First-principles data

We ran LDA on r2SCAN+rVV10 geometries on a short-circuited Ru(0001)/wurtzite Al0.67Sc0.33N(0001)/Ru(0001) capacitor (8 cation planes thick, ordered alloy with zigzag chains of the rarer cation, hcp Ru strained to fit the film, abrupt single-domain model, with 1 N added for each outermost cation at its top interface, polarized away from the top interface) (remark: the same calculation in HSE06 missed its lab check) and found that its electron barrier height for polarization directed away from the interface is 2.03 eV, its n-type Schottky barrier with polarisation pointing towards the interface is 1.25 eV, its depth of the valence-band maximum below the electrode Fermi level (P away from the interface) is 0.53 eV and its depth of the valence-band maximum below the electrode Fermi level (P toward the interface) is 1.31 eV.